## (11-20)-oriented InAlAsSb surface [#156], film thickness 6.4 Å
DFT-LDA results
average nearest-neighbor distance: 2.539 Å
z_max − z_min of the slab's atomic positions: 5.085 Å
closest atom–atom distance: 2.419 Å

## MnFe3 [Cmmm], (010) surface, 6.0 Å film
GGA-PBE results
remark: doubtful
average nearest-neighbor distance: 2.436 Å
z_max − z_min of the slab's atomic positions: 4.045 Å
closest atom–atom distance: 2.429 Å

## (110)-oriented GaAs surface, film thickness 10.0 Å
GGA-PBEsol results
average nearest-neighbor distance: 2.450 Å
z_max − z_min of the slab's atomic positions: 8.520 Å
closest atom–atom distance: 2.432 Å

## (11-20)-oriented GaAlN2 surface [#156], film thickness 6.2 Å
DFT-LDA results
average nearest-neighbor distance: 1.831 Å
z_max − z_min of the slab's atomic positions: 4.762 Å
closest atom–atom distance: 1.785 Å

## CaCl2 [R-3m], sheet, 2 layers
rev-vdW-DF2 results
average nearest-neighbor distance: 2.743 Å
thickness t measured between outermost atomic centres: 8.546 Å
mean interlayer distance: 5.730 Å

## (11-20)-oriented Al2O3 surface [#160], film thickness 10.6 Å
GGA-PBE results
average nearest-neighbor distance: 1.821 Å
z_max − z_min of the slab's atomic positions: 10.28 Å
closest atom–atom distance: 1.711 Å

## Nb [Im-3m], (110) surface, 9.2 Å film
GGA-PBEsol results
average nearest-neighbor distance: 2.744 Å
z_max − z_min of the slab's atomic positions: 6.751 Å
closest atom–atom distance: 2.744 Å

## SiS2, (110) surface slab, ~10 Å thick, outermost S replaced by O
GGA-PBE results
average nearest-neighbor distance: 1.981 Å
thickness t measured between outermost atomic centres: 8.530 Å
separation between a replacement atom and the closest atom in the rest of the thin film: 1.531 Å

## cuprite (Cu2O), (111)-oriented surface, film thickness 7.2 Å
r²SCAN results
average nearest-neighbor distance: 1.838 Å
z_max − z_min of the slab's atomic positions: 6.163 Å
closest atom–atom distance: 1.820 Å

## (11-20)-oriented alpha-CTa2 surface, film thickness 6.2 Å
GGA-PBEsol results
average nearest-neighbor distance: 2.114 Å
z_max − z_min of the slab's atomic positions: 4.571 Å
closest atom–atom distance: 2.089 Å

## (010)-oriented In2Ga2AlP5 surface [#8], film thickness 7.9 Å
GGA-PBEsol results
average nearest-neighbor distance: 2.373 Å
z_max − z_min of the slab's atomic positions: 6.647 Å
closest atom–atom distance: 2.315 Å

## (100)-oriented TaV surface [#11], film thickness 11.0 Å
GGA-PBE results
average nearest-neighbor distance: 2.622 Å
z_max − z_min of the slab's atomic positions: 9.782 Å
closest atom–atom distance: 2.571 Å

## (010)-oriented Ga3AlAs4 surface [#8], film thickness 6.1 Å
GGA-PBE results
average nearest-neighbor distance: 2.471 Å
z_max − z_min of the slab's atomic positions: 4.511 Å
closest atom–atom distance: 2.440 Å

## SnSb, (100) surface slab, ~15 Å thick, outermost Sn replaced by Ge
GGA-PBEsol results
average nearest-neighbor distance: 2.921 Å
thickness t measured between outermost atomic centres: 11.73 Å
separation between a replacement atom and the closest atom in the rest of the thin film: 2.829 Å

## (11-20)-oriented SnCdTe2 surface [#166], film thickness 6.5 Å
DFT-LDA results
average nearest-neighbor distance: 2.882 Å
z_max − z_min of the slab's atomic positions: 4.469 Å
closest atom–atom distance: 2.815 Å

## tetragonal YC2 [I4/mmm], (100) surface, 3.6 Å film
r²SCAN results
average nearest-neighbor distance: 1.681 Å
z_max − z_min of the slab's atomic positions: 2.062 Å
closest atom–atom distance: 1.297 Å